First-principles data

amorphous indium gallium zinc oxide with an atomic ratio of In:Ga:Zn = 2:1:3, Zn atom (bonded to 4 O; 3.21 Å from the defect) at an O vacancy (charge 0; the missing O was bonded to 3 In and 1 Zn; nearest metals In at 2.2 Å, In at 2.3 Å, Zn at 2.4 Å, Zn at 3.2 Å and Zn at 3.2 Å) | LAK on r2SCAN geometries (remark: such values missed their lab check; a learned potential made the glass; it may ionize in a larger cell; includes a lasting rearrangement of the glass; the sign means little, as η is near 1) | zinc-67 quadrupolar coupling C_Q: -13.1 MHz
a-GaZnO (Ga:Zn = 1:1), Zn atom (bonded to 5 O; 3.00 Å from the defect) at interstitial H (charge -1; as H on metal; nearest metals Ga at 1.6 Å, Zn at 2.2 Å, Ga at 2.5 Å, Zn at 2.9 Å and Zn at 3.0 Å) | LAK on r2SCAN geometries (remark: such values missed their lab check; a learned potential made the glass; usually not the lowest form at this charge) | zinc-67 quadrupolar coupling C_Q: -17.0 MHz